| crystal | space group | system | experiment | theory | remark | result |
|---|---|---|---|---|---|---|
| ordered NiSe0.5Te0.5 | R3m | 2D sheet, 1-layer | - | PBE+D3(BJ) | - | density of electronic states g(E) within roughly 0.2 eV on either side of the Fermi level 0.946 states/eV per atom |
| WSeTe | P6_3mc | 2D sheet, 1-layer | - | DFT-LDA | doubtful | E_vac − E_CBM 3.98 eV |
| Ti2NBr | P-6m2 | C substituting for N, under -1% of biaxial strain in the (0001) plane (on the ordered crystal's own axes), 1 in 9 | - | DFT (PBEsol) | - | density of electronic states g(E) within roughly 0.4 eV on either side of the Fermi level 0.584 states/eV per atom |
| ordered Sn0.5Ge0.5Sb2Te4 | Cm | 2D sheet, 1-layer | - | rVV10 | - | computed band gap 0.17 eV |
| willemite-II Si3N4 | I-43d | neutral N vacancy, 28-atom cell, Si-rich | - | DFT (PBE) | - | energy of formation 3.41 eV |
| Y2O3 | R-3c | (0001) surface, 12.7 Å film | Y2O3 (Ia-3): electron affinity = 1.84 eV | DFT (PBE) | - | E_vac − E_CBM 1.23 eV |
| ordered Mo0.25W0.75 | I4/mmm | Nb substituting for Mo (Nb_Mo), 25% Nb doping, +1% biaxial strain in the (001) plane | - | DFT (PBEsol) | - | density of electronic states g(E) within roughly 0.4 eV on either side of the Fermi level 0.469 states/eV per atom |
| Ge3SSeTe | P3m1 | neutral Ge-on-S antisite, 24-atom cell | - | DFT-LDA | - | computed E_gap (HOMO-LUMO) 0.000 eV |